According to r2SCAN, V2GeO6 (C2/m) (FM state) has an a-axis length of 13.86 Å, a b lattice parameter of 2.861 Å, a lattice constant c of 4.643 Å, a theoretical density of 4.887 g/cm³, an average nearest-neighbour interatomic distance of 1.893 Å and an angle between the a and c axes of the conventional cell of 93.44 deg. According to SOGGA, LaLi3Al2 (P6/mmm) (-0.5% uniaxial strain along [11-20]) has a V/N of 20 Å³ per atom. According to EAM (force field), Ti4Fe (I4/m) has a lowest optical-branch frequency at the BZ center (negative for an imaginary mode) of 140.1 1/cm. According to r2SCAN, Ag2PbSnO4 (P-6m2) has a V/N of 17 Å³ per atom.